Calculated properties

When CdNaFrS2 [I-4m2] is calculated with r²SCAN+rVV10, the cadmium electric field gradient (V_zz) is 4.33 ×10²¹ V/m², the EFG asymmetry parameter η at the Cd site is 0.00, the sulfur electric field gradient (V_zz) is 8.65 ×10²¹ V/m², the EFG asymmetry parameter η at the S site is 0.96, the magnitude of the S quadrupole coupling constant is 14.5 MHz and the highest NQR transition frequency for S is 8.29 MHz.